With DFT-r2SCAN, we obtain for K$_{2}$AmF$_{6}$ (space group Immm) an electron DOS mass m$_{de}$ of 23 m₀, a N$_{c}$ at room temperature of 2.7e+21 cm^-3, an energy separation to the next conduction band of the same spin of 0.44 eV, a density of states effective mass of holes of 31 m₀, an effective density of states in the valence band at room temperature of 4.3e+21 cm^-3 and a spacing between the uppermost valence band and the next one of like spin of 0.00 eV.

With r²SCAN+rVV10, we obtain for C8H5NiS3Se2 (space group P21) an electron DOS mass m$_{de}$ of 9.4 m₀, a N$_{c}$ at room temperature of 7.2e+20 cm^-3, an energy separation to the next conduction band of the same spin of 0.00 eV, a hole effective mass of 6.2 m₀, a density of states effective mass of holes of 5.0 m₀ and an effective density of states in the valence band at room temperature of 2.8e+20 cm^-3.

With DFT-r2SCAN, we obtain for BaSO4 (space group P21/c) an electron DOS mass m$_{de}$ of 0.50 m₀, a N$_{c}$ at room temperature of 8.8e+18 cm^-3, a ΔE to next CB of 0.48 eV, a hole effective mass of 11 m₀, a density of states effective mass of holes of 18 m₀ and an effective density of states in the valence band at room temperature of 2e+21 cm^-3.

Calculations on Rb4OI2 (space group I4/mmm) with r²SCAN+rVV10 yield an electron DOS mass m$_{de}$ of 0.35 m₀, a N$_{c}$ at room temperature of 5.3e+18 cm^-3, a ΔE to next CB of 1.00 eV, a hole effective mass of 1.6 m₀, a density of states effective mass of holes of 6.0 m₀ and an effective density of states in the valence band at room temperature of 3.6e+20 cm^-3.

Calculations on TlAgPu$_{2}$Br$_{8}$ (space group P2/m) with r²SCAN+rVV10 yield an electron DOS mass m$_{de}$ of 19 m₀, a N$_{c}$ at room temperature of 2.1e+21 cm^-3, an energy separation to the next conduction band of the same spin of 0.00 eV, a density of states effective mass of holes of 28 m₀, an effective density of states in the valence band at room temperature of 3.8e+21 cm^-3 and a spacing between the uppermost valence band and the next one of like spin of 0.00 eV.

Calculations on Tl$_{2}$BaS$_{2}$ (space group R-3m) with r²SCAN+rVV10 yield an electron DOS mass m$_{de}$ of 1.7 m₀, a N$_{c}$ at room temperature of 5.7e+19 cm^-3, a ΔE to next CB of 0.37 eV, a hole effective mass of 0.43 m₀, a density of states effective mass of holes of 0.41 m₀ and an effective density of states in the valence band at room temperature of 6.6e+18 cm^-3.

Calculations on K$_{2}$AgYBr$_{6}$ (space group P2$_{1}$/c) with r²SCAN+rVV10 yield an electron DOS mass m$_{de}$ of 1.4 m₀, a N$_{c}$ at room temperature of 4e+19 cm^-3, a ΔE to next CB of 0.00 eV, a hole effective mass of 2.4 m₀, a density of states effective mass of holes of 6.0 m₀ and an effective density of states in the valence band at room temperature of 3.7e+20 cm^-3.

Calculations on NaCu$_{2}$AcF$_{8}$ (space group I422) with DFT-r2SCAN yield an electron DOS mass m$_{de}$ of 27 m₀, a N$_{c}$ at room temperature of 3.5e+21 cm^-3, an energy separation to the next conduction band of the same spin of 0.00 eV, a density of states effective mass of holes of 21 m₀, an effective density of states in the valence band at room temperature of 2.4e+21 cm^-3 and a spacing between the uppermost valence band and the next one of like spin of 0.00 eV.

With r²SCAN+U, we obtain for Cs$_{2}$U$_{3}$MoO$_{12}$ (space group R-3m) an electron DOS mass m$_{de}$ of 6.8 m₀, a N$_{c}$ at room temperature of 4.5e+20 cm^-3, an energy separation to the next conduction band of the same spin of 0.10 eV, an opposite-spin CB edge relative to the overall CB minimum of 0.12 eV, a hole effective mass of 1.4 m₀ and a density of states effective mass of holes of 1.4 m₀.

With DFT-r2SCAN, we obtain for SrEuCl$_{2}$F$_{2}$ (space group P4mm) an electron DOS mass m$_{de}$ of 0.40 m₀, a N$_{c}$ at room temperature of 6.4e+18 cm^-3, an energy separation to the next conduction band of the same spin of 0.64 eV, an opposite-spin CB edge relative to the overall CB minimum of 0.19 eV, a density of states effective mass of holes of 32 m₀ and an effective density of states in the valence band at room temperature of 4.6e+21 cm^-3.

Calculations on Ba$_{2}$ScInSe$_{5}$ (space group Cmc2$_{1}$) with r²SCAN+rVV10 yield an electron DOS mass m$_{de}$ of 0.52 m₀, a N$_{c}$ at room temperature of 9.5e+18 cm^-3, a ΔE to next CB of 0.14 eV, a hole effective mass of 1.3 m₀, a density of states effective mass of holes of 1.5 m₀ and an effective density of states in the valence band at room temperature of 4.8e+19 cm^-3.

With DFT-r2SCAN, we obtain for FeAs2 (space group Pnnm) an electron DOS mass m$_{de}$ of 2.4 m₀, a N$_{c}$ at room temperature of 9.6e+19 cm^-3, a ΔE to next CB of 0.33 eV, a hole effective mass of 2.0 m₀, a density of states effective mass of holes of 6.9 m₀ and an effective density of states in the valence band at room temperature of 4.6e+20 cm^-3.

Calculations on NaCuF$_{5}$ (space group C2/c) with DFT-r2SCAN yield an electron DOS mass m$_{de}$ of 4.0 m₀, a N$_{c}$ at room temperature of 2e+20 cm^-3, an energy separation to the next conduction band of the same spin of 0.10 eV, a hole effective mass of 0.86 m₀, a density of states effective mass of holes of 4.8 m₀ and an effective density of states in the valence band at room temperature of 2.7e+20 cm^-3.

With r²SCAN+rVV10, we obtain for Ag2ZnGeTe4 (space group I-4) an electron DOS mass m$_{de}$ of 0.15 m₀, a N$_{c}$ at room temperature of 1.5e+18 cm^-3, a ΔE to next CB of 1.36 eV, a hole effective mass of 0.36 m₀, a density of states effective mass of holes of 0.41 m₀ and an effective density of states in the valence band at room temperature of 6.5e+18 cm^-3.

Calculations on Li2AgCrCl6 (space group R3) with r²SCAN+U yield an electron DOS mass m$_{de}$ of 5.1 m₀, a N$_{c}$ at room temperature of 2.9e+20 cm^-3, an energy separation to the next conduction band of the same spin of 0.11 eV, an opposite-spin CB edge relative to the overall CB minimum of 1.18 eV, a hole effective mass of 5.7 m₀ and a density of states effective mass of holes of 7.7 m₀.

Calculations on Ag$_{2}$BiAlS$_{4}$ (space group Pmn2$_{1}$) with DFT-r2SCAN yield an electron DOS mass m$_{de}$ of 0.96 m₀, a N$_{c}$ at room temperature of 2.4e+19 cm^-3, a ΔE to next CB of 0.00 eV, a hole effective mass of 0.94 m₀, a density of states effective mass of holes of 1.4 m₀ and an effective density of states in the valence band at room temperature of 4e+19 cm^-3.